Task: estimate the DFT (r2SCAN) result for cubic tantalum (#229) (in uniaxial strain normal to (110), lateral lattice held) (remark: past the first instability in r2SCAN).
Answer: distance between the Ta-Ta neighbours that the load stretches most (at 9% tensile strain) 3.034 Å, distance between the Ta-Ta neighbours that the load stretches most (at 12% tensile strain) 3.093 Å, distance between the Ta-Ta neighbours that the load stretches most (at 15% tensile strain) 3.153 Å, distance between the Ta-Ta neighbours that the load stretches most (at 18% tensile strain) 3.213 Å, distance between the Ta-Ta neighbours that the load stretches most (at 21% tensile strain) 3.273 Å and distance between the Ta-Ta neighbours that the load stretches most (at 24% tensile strain) 3.334 Å